At the transition-state theory on r2SCAN+rVV10 (no better than guessing on published processes) level, the initial uptake of tricarbonyl(trimethylenemethane)ruthenium after the inhibitor acetylacetone (enol) (100 Pa; a layer with a one-molecule gap in each cell wherever it stays) on bare Co(0001) versus amorphous SiO2 with 4.1 OH per nm² (precursor at 10 Pa) (remark: this method missed its lab check on sticking probabilities; first steps on ideal surfaces, not a film's selectivity; one patch of a glass that a learned potential made; the reference surface relaxed to a lower form; the slab has a lower form; this approach missed its lab check on selectivity; uptake on Co(0001) may be too high) shows a log10(R_Co(0001)/R_SiO2) for uptake at 150 °C of 7.6.